DFT results

Crystal, Symmetry, Method, Remark, Ead of O using RPBE [eV]
eta6-Cu5Sn4, "C2, no. 5", RPBE, +0.90 eV and +0.74 eV on other faces, 0.602